Within r2SCAN, a vacancy–Ge defect pair (VC–GeSi) in 4H-SiC (4H host, defect charge -2, C site (C–Si 4 × 1.89 Å) and Si site (Si–C 4 × 1.89–1.90 Å)) (remark: such values missed their lab check; the frozen core may make Si's shifts 10 to 20% too large) is found to have an initial-state Si 2p BE shift vs. pristine bulk (one atom, 1.8 Å from defect center) of -0.77 eV, an initial-state chemical shift of the Si 2p binding energy with respect to the defect-free host, averaged over 2 atoms located 2.4 Å from the center of the defect of -1.30 eV, an initial-state Si 2p BE shift vs. pristine bulk (one atom, 3.0 Å from defect center) of -0.95 eV, an initial-state Si 2p BE shift vs. pristine bulk (one atom, 3.2 Å from defect center) of -0.93 eV, an initial-state Si 2p BE shift vs. pristine bulk (one atom, 3.3 Å from defect center) of -0.72 eV and an initial-state Si 2p BE shift vs. pristine bulk (one atom, 3.7 Å from defect center) of -0.73 eV.